DFT results

crystal	symmetry	system	functional	remark	result
rhombohedral lanthanum lead tantalum oxide LaPb₂TaO₆	R-3	+3.6% [11-20]/[0001] shear strain	SevenNet-l3i5+D3(BJ) (machine-learned potential)	-	strain energy 2.696 meV per atom; shear stress σ_s 1.567 GPa
tetragonal zinc copper oxide ZnCuO₂	P4/mmm	with the lattice vectors of ZnCdO₂	PW91	-	computed E_g 0.00 eV
HfZr2TiN4	C2/m	-	LDA	doubtful: it includes the strain energy of another functional's geometry	ΔH_f -2.13 eV atom⁻¹
trigonal ordered In₀.₅Ga₀.₅As	P3m1	with the lattice vectors of InGaSb₂	PBE	doubtful	C44 19.28 GPa; polycrystalline Poisson's ratio ν (Hill average) 0.023; isotropic aggregate V_P 3.152 km s⁻¹; polycrystalline shear wave velocity 2.203 km s⁻¹; elastic Debye temperature θ_D 221.4 K